r²SCAN+U gives Na₂CoGaO₄ [R-3m, no. 166] a Co quadrupolar coupling constant C_Q (absolute value) of 13.9 MHz, a position of the highest-frequency peak in the cobalt NQR spectrum of 2.97 MHz, a Ga-site V_zz of 1.74 ×10²¹ V/m², an EFG asymmetry (Ga) of 0.00, a Ga quadrupolar coupling constant C_Q (absolute value) of 7.19 MHz and a position of the highest-frequency peak in the gallium NQR spectrum of 3.60 MHz. r²SCAN gives NdCoH₆ [R-3m, no. 166] a H quadrupolar coupling constant C_Q (absolute value) of 0.075 MHz and a position of the highest-frequency peak in the hydrogen NQR spectrum of 0.063 MHz.